We ran r2SCAN + harmonic transition-state theory on a C DB with three Si nearest neighbours near the interface of SiO2/4H-SiC, polar faces (0.8 Å into the 4H-SiC from interface 2, the C face, (000-1), of 4H-SiC against SiO2, total charge 0, reaction: C• + H2O → C-OH + H) (remark: one path at one site in one model; the released atom ends up bonded, not free; an end point may not be fully relaxed; only H's modes are counted; no tunnelling; not checked against measurements) and found that its hydrogen/deuterium rate ratio of the back reaction at 125 °C is 4.3 and its hydrogen/deuterium rate ratio of the back reaction at 400 °C is 2.3.
When oxygen vacancy near the a-HfO2/a-In2O3 interface (1.6 Å into the amorphous In2O3 from interface 2, total charge +1, reaction: H in the O vacancy → the vacancy + H on a nearby anion) is calculated with r2SCAN + harmonic transition-state theory (remark: one path at one site in one model; may include a change elsewhere in the stack; the products have a lower arrangement; only H's modes are counted; no tunnelling; not checked against measurements), the hydrogen/deuterium rate ratio of the back reaction at 125 °C is 4.9 and the hydrogen/deuterium rate ratio of the back reaction at 400 °C is 2.6.
When a regular O atom near the interface of amorphous Al2O3 on amorphous InGa3Zn2O8 (1.2 Å into the amorphous Al2O3 from interface 2, total charge +1, reaction: O-H → H on another O, sought towards the channel's middle) is calculated with r2SCAN + harmonic transition-state theory (remark: one path at one site in one model; the products have a lower arrangement; only H's modes are counted; no tunnelling; not checked against measurements), the hydrogen/deuterium rate ratio of the back reaction at 125 °C is 3.3 and the hydrogen/deuterium rate ratio of the back reaction at 400 °C is 2.3.
When oxygen vacancy near the a-Al2O3/a-InGaZnO4 interface (6.4 Å into the amorphous InGaZnO4 from interface 1, total charge 0, reaction: the O vacancy + H2 → 2 H on its cations) is calculated with r2SCAN + harmonic transition-state theory (remark: one path at one site in one model; an end point may not be fully relaxed; more than one step, with one saddle converged; the path dips below its end; only H's modes are counted, with one too many at the saddle; no tunnelling; not checked against measurements), the hydrogen/deuterium rate ratio of the back reaction at 125 °C is 1.5 and the hydrogen/deuterium rate ratio of the back reaction at 400 °C is 1.2.